First-principles data

Ni4PdCoPt2Si4 [No. 107] by r²SCAN -> v_t (polycrystal) 2.719 km s⁻¹, Debye temperature (elastic) 394.9 K
AlRbSe2 [No. 40] by HSE06 -> mean atomic volume 36.6 A^3/atom
Pt9Mg2Sb [No. 123], neutral Mg-site vacancy, cell size N_atoms = 24 by HSE06 -> electronic density of states near the Fermi level (within about 0.4 eV) 0.523 states/eV per atom
GaMn2Mo [No. 123], (110) surface plane, d_slab = 8.4 Å by GGA-PBEsol (remark: doubtful) -> specific surface energy 2.07 J/m2
Ga2Y2Se [No. 166], (11-20) surface plane, d_slab = 8.2 Å by WC (remark: doubtful: it includes the strain energy of another functional's geometry) -> specific surface energy 1.27 J/m2
NiPtCo4 [No. 25] by r²SCAN -> mean atomic volume 11.6 A^3/atom
Mo3Nb2 [No. 12], (100) surface plane, d_slab = 6.5 Å by r²SCAN -> calculated band gap 0.00 eV
Sn2KSe4 [No. 1] by r²SCAN -> a-axis lattice constant 6.563 Å, length of lattice vector b 7.520 Å, lattice parameter c 10.12 Å
Al3AgAs2Te2 [No. 115] by GW (G₀W₀@HSE06) -> calculated maximum gap around the Fermi energy 1.619 eV, calculated gap between the highest occupied and lowest unoccupied levels 1.619 eV
Zn4SSe3 [No. 156], (11-20) surface plane, d_slab = 5.9 Å by GGA-PBEsol -> calculated minimum vertical band gap 2.429 eV
PdNiCo2Fe [No. 2] by PET-OMat-S (machine-learned potential) -> arithmetic mean of the Voigt and Reuss shear moduli 67.66 GPa, Hill-averaged Young's modulus 177.3 GPa, highest Γ-point phonon frequency of the simulation cell 269.0 cm⁻¹, mixing energy relative to FeCo2Ni2 and FeCo2Pd2 in the C2/m structure 8.905 meV atom⁻¹, Poisson's ratio ν_H in the Hill approximation 0.310, longitudinal wave velocity of the polycrystalline aggregate 5.123 km s⁻¹
AlV2ScO6 [No. 146], neutral interstitial H atom, cell size N_atoms = 40 by r²SCAN -> largest host-atom relaxation distance 0.203 Å